Ni3Pt2Zn4 intermetallic (space group C2/m) was studied in r2SCAN, where its smallest nickel–nickel separation d_min equals 2.51 Å, its nearest-neighbour bond length d(Ni–Zn) equals 2.52 Å and its nearest-neighbour bond length d(Ni–Pt) equals 2.59 Å.

Within r2SCAN, NbRhAuZn intermetallic (space group P4mm) is found to have a Re(ε) at 633 nm of -6.3 and an imaginary part of the dielectric function at 633 nm of 24.

Cu2GeS3 (space group Fdd2) was studied in r2SCAN, where its energy offset between the first and second valence bands equals 0.03 eV.

Within HSE06, copper palladium oxide (CuPd2O4) (space group Fd-3m) is found to have a max. abs. magnetic moment per Pd atom (within atomic spheres) of 0.37 μB.

Within r2SCAN, Ba2GeN2 (space group Cmce) is found to have a Re(ε) at 633 nm of 7.2 and an imaginary part of the dielectric function at 633 nm of 2.9.

LaBi2O4I (space group P4/mmm) was studied in r2SCAN, where its stiffness coefficient c11 equals 152 GPa, its stiffness coefficient c12 equals 70.2 GPa, its stiffness coefficient c13 equals 31.6 GPa, its stiffness coefficient c33 equals 76.8 GPa, its stiffness coefficient c44 equals 22.2 GPa and its stiffness coefficient c66 equals 66.8 GPa.

Sc2Pd9Au intermetallic (space group P4/mmm) was studied in r2SCAN, where its DOS at EF with SOC equals 0.86 per eV per atom.

CaAg4Zn (space group Pmma) was studied in r2SCAN, where its 4d-projected electron count per Ag site in the occupied bands equals 9.9, its DOS-weighted average of E − EF over occupied Ag 4d states equals -5.00 eV, its 3d-projected electron count per Zn site in the occupied bands equals 10 and its DOS-weighted average of E − EF over occupied Zn 3d states equals -7.89 eV.

Within r2SCAN, silver rhodium fluoride (Ag3RhF8) (space group C222) is found to have an Ag-4d N(EF) per eV per Ag atom of 0.23, a Rh-4d N(EF) per eV per Rh atom of 1.27 and a F-2p N(EF) per eV per F atom of 0.12.

Within r2SCAN, NaGaTeO5 (space group C2/c) is found to have an effective mass of electrons of 0.41 m0.

Within r²SCAN+rVV10, C6H6BrFeNO3S2 (space group P21/c) is found to have a 4p-projected electron count per Br site in the occupied bands of 5.5 and a centroid of the occupied Br 4p PDOS (E_VBM = 0) of -1.30 eV.

strontium ruthenium zinc boride (SrRu2Zn2B) (space group P4/mmm) was studied in r2SCAN, where its zz component of the B electric-field-gradient tensor in its principal axis system equals 1.94 ×10²¹ V/m², its EFG asymmetry parameter η at the B site equals 0.00, its B quadrupolar coupling magnitude equals 1.90 MHz and its highest-frequency B NQR line equals 0.952 MHz.

Within r2SCAN, La5YAg6 (space group Cmmm) is found to have a bulk modulus K of 57 GPa.

Within r2SCAN, lithium strontium zinc fluoride (Li2SrZnF6) (space group R3) is found to have an E above hull of 61 meV atom⁻¹, an E_coh per atom of 4.43 eV atom⁻¹ and a ρ of 4.13 g cm⁻³.

Within r2SCAN, Y4SnAsS2 (space group Imma) is found to have a DOS-weighted average of E − EF over occupied As 4s states of -11.17 eV, a 4p-projected electron count per As site in the occupied bands of 4.0, a DOS-weighted average of E − EF over occupied As 4p states of -3.08 eV, a 3p-projected electron count per S site in the occupied bands of 4.7 and a DOS-weighted average of E − EF over occupied S 3p states of -5.04 eV.

KZnPS4 (space group P21/m) was studied in r²SCAN+rVV10, where its mh* along b equals 0.68 m0, its hole effective mass mh* at 12° from the (100) normal equals 2.4 m0 and its hole effective mass at 12° from the c axis equals 7.5 m0.

GaGeBr (space group Cmcm) was studied in r²SCAN+rVV10, where its E_form equals -0.4 eV atom⁻¹.

Pt4AgBi intermetallic (space group F-43m) was studied in r2SCAN, where its λ_dip (reflectance) equals 460 nm and its reflectance at the dip minimum equals 53 %.

Ba2Sr2Cu3CoO12 (space group Pm) was studied in r2SCAN, where its 2p-projected electron count per O site in the occupied bands equals 5.0 and its DOS-weighted average of E − EF over occupied O 2p states equals -2.24 eV.

Within r2SCAN, Sr2Ni4GeSi (space group P-3m1) is found to have a bandwidth of hyperbolic dispersion of 0.91 eV and an avg. Im ε_inter for λ from 800 to 2500 nm of 7.1.

lithium plutonium sulfide (LiPuS2) (space group R-3m) was studied in r2SCAN, where its 300 K effective density of valence-band states NV equals 1.4e+19 per cm³, its VB1–VB2 splitting in the spin channel of the VBM equals 0.61 eV and its energy separation between the spin-up and spin-down valence-band maxima equals 2.05 eV.

Within r2SCAN, La4Ni2Au5 intermetallic (space group P2/m) is found to have a bandwidth of hyperbolic dispersion of 0.00 eV and an avg. Im ε_inter for λ from 800 to 2500 nm of 34.

lithium indium chromium oxide (LiInCr4O8) (space group F-43m) was studied in HSE06, where its computed energy gap equals 4.1 eV.

Within r2SCAN, Sc6CN2S3 (space group C2/m) is found to have a stiffness coefficient c46 of 11.4 GPa.